Simulation summary

| crystal | symmetry | case | method | remark | result |
|---|---|---|---|---|---|
| NbTi3O8 | C2/m | +2.4% biaxial strain in the (100) plane, other dimensions held | GFN1-xTB (tight binding) | - | strain energy E_s 10.76 meV atom⁻¹; mean biaxial stress (tension positive) 7.005 GPa |
| tetragonal ordered Sn0.2Si0.3Ge0.5 | I-4m2, No. 119 | biaxial ε_∥ = +2.4%, (001) plane | DFT (PBEsol) | - | out-of-plane strain ε_⊥ for the (001) orientation -2.055 % |
| tetragonal Sr3HfZrO7 | I4mm, No. 107 | - | LAK | doubtful: it includes the strain energy of another functional's geometry | ΔH_f -3.56 eV/atom |
| B2 CoGa | Pm-3m, No. 221 | biaxial ε_∥ = +3%, (110) plane | DFT (PBE) | - | frequency of the lowest Γ-point optical mode (negative values denote imaginary frequencies) 176.7 cm-1 |
| Ga2PAs | R-3m | - | PBE+SOC | - | electronic density of states near the Fermi level (within about 0.2 eV) 0.447 states/eV per atom; average electron speed at the Fermi level 8.171 10⁵ m/s |
| PbCdTe2 | Pmn21 | - | DFT (PBEsol) | - | average volume per atom 30.9 Å^3/atom |
| trigonal Ba2MnSnO6 | P-3m1, No. 164 | uniaxial strain ∥ [0001]: +1% | RPBE | - | magnetic moment 0.30 μ_B/atom |
| SnMoS2Se2 | P2/m | - | DFT (LDA) | - | electronic density of states near the Fermi level (within about 0.2 eV) 0.580 states/eV per atom |